Computed values

| formula | method | d(Rh)_min at the bottom of the step [angstrom] | AIM atomic charge at the step's foot [e] | size of the Hirshfeld local spin moment at the step foot [Bohr magnetons] |
|---|---|---|---|---|
| isolated Au adatom at a close-packed step edge of Rh(100) | GGA-PBEsol | 2.68 | -0.21 | 0.00 |